Task: estimate the Boltzmann equation in r2SCAN result for tetragonal Nb4CoGa (P4/mcc) (temperature: 300).
Answer: r2SCAN BTE mode-averaged phonon linewidth normalized by frequency at room temperature 0.40 % and wave-like tunneling fraction of the lattice thermal conductivity at room temperature from the Boltzmann transport equation with r2SCAN 1.24 %